Computed values

1. In2O3 in the amorphous phase, In atom (with a share of the trapped electrons; neighbours O at 2.12, 2.14, 2.22 and 2.25 Å; nearest metal In at 3.16 Å; 2.46 Å from the defect) at interstitial H (charge -1; as a hydroxyl; nearest metals In at 2.5 Å, In at 2.7 Å, In at 2.8 Å, In at 2.9 Å and In at 2.9 Å): LAK ΔSCF on r²SCAN geometries (remark: not checked against measurements; a learned potential made the glass; it may ionize in a larger cell; metals trap two of the electrons, and in HSE06 such forms are almost never as stable as charge +1; includes a lasting rearrangement of the glass; without the cell's charged background, about 0.2 eV higher per unit of positive charge) ΔBE(In 3d) relative to the In mean in the defect-free film -0.46 eV